Compound  Case  Method  Remark  Result
substitutional Zn at a site 3.0 Å below the Mo(100) surface  -  RPBE on rescaled rev-vdW-DF2 geometries  the same calculation in rev-vdW-DF2 missed its lab check on pure metals  substitution energy (Zn taken from solid Zn, Mo returned to solid Mo) 0.46 eV; segregation energy (from the like site 4.6 Å deep, negative if this site is favored) -0.42 eV
S in place of one Si atom in the top plane of the Si-terminated NbSi2(10-12) surface  -  BEEF-vdW on rescaled rev-vdW-DF2 geometries  the same calculation in rev-vdW-DF2 missed its lab check on pure metals  substitution energy (S taken from gaseous H2S minus H2, Si returned to solid Si) -1.21 eV; segregation energy (from the like site 4.1 Å deep, negative if this site is favored) -1.79 eV
hydrogen replacing one host atom in the outermost plane of the copper (111) surface  H sits at the side of the vacancy, whose formation is included  BEEF-vdW on rescaled rev-vdW-DF2 geometries  the same calculation in rev-vdW-DF2 missed its lab check on pure metals; metastable, as the impurity lies lower away from the site  substitution energy (H taken from gaseous ½ H2, Cu returned to solid Cu) 1.09 eV; segregation energy (from the like site 4.1 Å deep, negative if this site is favored) -0.28 eV
Si-terminated IrSi(011) slab with F substituted at one Si site 1.5 Å below the surface  shortest axis b, longest axis c  rev-vdW-DF2  this method missed its lab check on pure metals; metastable, as a structure with a displaced host atom lies over 1 eV lower  substitution energy (F taken from gaseous HF minus ½ H2, Si returned to solid Si) 4.20 eV; segregation energy (from the like site 4.5 Å deep, negative if this site is favored) -0.18 eV